First-principles data

* GaAlAs2 [P3m1]: DFT-r2SCAN optical dielectric constant 9.69
* delafossite LaCuO2: DFT-HSE06 optical dielectric constant 4.00, frequency of the lowest-lying optic mode at the zone centre 116 cm-1, maximum phonon frequency ω_max at Γ (with NAC) 697 cm-1